{"formula": "(O₂)_i in a-InGaZnO₄ (270 K/ps quench)", "xc": "HSE06", "remark": "a learned potential made the glass; not checked against measurements, and a related check on crystals missed", "standard deviation over sites beside voids of the effective correlation energy U [eV]": 0.39}
{"formula": "gas-phase dissociative electron attachment e⁻ + HfF(NMe2)2 → Hf(NMe2)2⁻ + F", "xc": "ωB97M-V//ωB97X-D3(BJ)", "remark": "not checked against measurements", "reaction threshold energy from thermochemistry at 0 K [eV]": 6.74}
{"formula": "the aqueous cleavage of the Si-N bond of Si(OH)-NH at a corner of the cage Si4(NH)6, whose other corners bear H (a cluster model of silicon nitride) by F⁻", "case": "3 further explicit waters, etchant at 1 mol/L, associative path", "xc": "ωB97M-V/C-PCM//B3LYP-D4", "remark": "this method missed its lab check; the change with temperature is unreliable; ωB97M-V's Si-N barriers are far below those from measured etch rates", "log10(k_Eyring/s⁻¹) per bond at 80 °C with 1 mol/L etchant": 2.3}
{"formula": "orthorhombic Lu₇Te", "sg": "Cmcm, no. 63", "case": "relaxed using the r2SCAN functional, a the shortest axis and c the longest", "xc": "LAK + Boltzmann transport with a constant mean free path", "remark": "not checked against measurements; a lower, magnetic state may exist", "orbital MR (B ⊥ I, Bλ = 100 T nm, three-axis average) [%]": 2.0, "orbital MR (B ⊥ I, Bλ = 1000 T nm, three-axis average) [%]": 68, "orbital LMR at B × MFP = 100 T nm (mean of three axes) [%]": 0.53, "orbital LMR at B × MFP = 1000 T nm (mean of three axes) [%]": 9.0}
{"formula": "dissociation of cyclo[C(CH₃)(SiI₃)CHCHCHCH]* into cyclo[C(CH₃)(SiI₂)CHCHCHCH]* and I* on Sc/Si-terminated ScSi(010) (c < a < b setting)", "xc": "harmonic transition-state theory on rev-vdW-DF2", "remark": "this method missed its lab check on barriers; a pose with a barely broken bond is lower; the program warned about an electronic state; it probably has a faster way to split; no saddle, as the path falls straight to the products; a reactant or product has no intact minimum", "common logarithm of the rate constant of the back reaction in s⁻¹ per site, at 300 °C and unit coverages": 3.2}
{"formula": "the aqueous cleavage of the Si-Si bond of SiH2(OH)-Si(SiH3)2GeH3 (a cluster model of SiGe) by water", "case": "3 further explicit waters, in pure water, direct path with no adduct", "xc": "PBE0-D3(BJ)/SMD//B3LYP-D4", "remark": "this method missed its lab check", "Gibbs free energy barrier at 25 °C (largest rise from the reactants or any preceding minimum) [kJ/mol]": 72.0, "lg(k/s⁻¹) per bond from Eyring theory in pure H2O at 25 °C": 0.2}
{"formula": "one more CO adsorbate on a Mo(110) slab preloaded with 10.7 CO per nm²", "case": "lateral cell area: 1.12 nm²", "xc": "rev-vdW-DF2", "q_ads (Bader) [e]": -0.42, "ΔΦ_ads [eV]": 0.12, "highest-frequency harmonic mode of the adsorbate [1/cm]": 1887}
{"formula": "the gas-phase ligand exchange ZrF4 + Si2H6 → ZrHF3 + SiH3SiH2F", "xc": "ωB97M-V//ωB97X-D3(BJ)", "remark": "not checked against measurements", "ΔHr(T = 298 K) [kJ/mol]": 100.6, "reaction Gibbs free energy (T = 100 °C, p = 1 bar) [kJ/mol]": 90.7, "reaction Gibbs free energy (T = 200 °C, p = 1 bar) [kJ/mol]": 88.2, "reaction Gibbs free energy (T = 300 °C, p = 1 bar) [kJ/mol]": 85.7, "reaction Gibbs free energy (T = 400 °C, p = 1 bar) [kJ/mol]": 83.3}